Computed values

r2SCAN+rVV10 gives ordered Mg0.5Cd0.5Te0.5Se0.5 (No. 160) (evaluated at temperature T = 300 K) a force from third-order IFCs as % of that from second-order IFCs at classical thermal displacements of 23, a percentage share of four-phonon interactions in the scattering of heat-conducting phonons of 24 and a percentage contribution of tunneling to thermal conductivity of 1.
r2SCAN gives Na3AlAs2 (Ibam) an avg. on-site spring constant k of Na of 32 N/m, an avg. on-site spring constant k of Al of 131 N/m and an avg. on-site spring constant k of As of 101 N/m.
r2SCAN+rVV10 gives ScCl3 (No. 148) (evaluated at temperature T = 300 K) a phononic part of the thermal conductivity of 2.7 W/(m K), an isotopically pure κ_ph of 2.7 W/(m K), a lattice thermal conductivity including grain-boundary scattering (100 nm grains) of 2.1 W/(m K), a lattice thermal diffusivity α_L of 1.8 mm²/s, a volumetric specific heat at constant volume of 1.49 MJ/(m³ K) and a heat-capacity-weighted anharmonic linewidth (% of frequency) of 2.3.
r2SCAN+rVV10 gives RhSbS4 (C2/m) a ΔE_hull of 0.0 meV/atom, a cohesive energy (E_coh) of 3.95 eV/atom, a crystal density of 4.70 g cm⁻³ and a ΔE_f with SOC of -0.455 eV/atom.
r2SCAN predicts that Na4Al3Ge3O12Br (No. 218) (remark: without LO-TO splitting) has a highest-frequency Γ mode without LO–TO splitting of 955 cm⁻¹.
r2SCAN gives Na3AuS2 (No. 167) a highest lattice vibrational frequency of 381 cm⁻¹, an ω_LO,max at Γ of 381 cm⁻¹, a centroid of the phonon DOS of 163 cm⁻¹, a Debye temperature from the first moment of the phonon density of states of 312 K, a width of the largest phonon bandgap of 79 cm⁻¹ and a zero-point vibrational energy (ZPVE) of 30.3 meV/atom.
r2SCAN predicts that Li4Sr3Ge2N6 (C2/m) (at 600 K) has a 50% thermal conductivity accumulation frequency of 72 cm⁻¹ and a 90% thermal conductivity accumulation frequency of 376 cm⁻¹.
r2SCAN+rVV10 gives ZnIn2Te4 (I-4) (at 600 K) a 50% thermal conductivity accumulation frequency of 28 cm⁻¹ and a 90% thermal conductivity accumulation frequency of 55 cm⁻¹.
r2SCAN+SOC gives Al2AsP (P-4m2) an intrinsic carrier density at 900 K of 3.9e+15 cm⁻³.
r2SCAN+U predicts that ZnNi9O10 (No. 2) (evaluated at temperature T = 300 K) has a lattice thermal conductivity along the a axis of 24 W/(m K), a κ_ph ∥ b of 22 W/(m K) and a phonon thermal conductivity parallel to c of 19 W/(m K).
r2SCAN+U gives Mg(VO)2(PO4)2 (No. 12) a Mg root mean square displacement (1D RMSD) at 0 K of 0.052 angstrom, a V root mean square displacement (1D RMSD) at 0 K of 0.038 angstrom, a P root mean square displacement (1D RMSD) at 0 K of 0.038 angstrom and an O root mean square displacement (1D RMSD) at 0 K of 0.057 angstrom.
r2SCAN gives La4RhO7 (No. 12) a V/N of 15 Å3/atom.
HSE06+SOC predicts that electrons in CdZnSi2As4 (I-4) has a S at carrier concentration 1e+18 cm⁻³ and T = 600 K of -440 uV/K, a S at carrier concentration 1e+19 cm⁻³ and T = 600 K of -278 uV/K, a S at carrier concentration 1e+20 cm⁻³ and T = 600 K of -178 uV/K and a S at carrier concentration 1e+21 cm⁻³ and T = 600 K of -84 uV/K.
r2SCAN gives Y3Si5ON9 (No. 57) a Fröhlich α (electrons) of 2.18, an electron polaron binding energy of 155 meV, an electron polaron effective mass of 1.6 mₑ, a dimensionless Fröhlich hole–phonon coupling constant of 2.14, a h⁺ polaron binding energy of 151 meV and a m* (hole polaron) of 1.5 mₑ.
r2SCAN+rVV10 and HSE06 gives VC10N2H8F3 (I222) a highest polar longitudinal optical phonon frequency of 3179 cm⁻¹.
r2SCAN gives CuMnTeS (R3m) a highest lattice vibrational frequency of 315 cm⁻¹, a centroid of the phonon DOS of 161 cm⁻¹, a Debye temperature from the first moment of the phonon density of states of 309 K, a width of the largest phonon bandgap of 75 cm⁻¹, a zero-point vibrational energy (ZPVE) of 29.9 meV/atom and a specific heat c_v at 298 K of 0.337 J/g·K.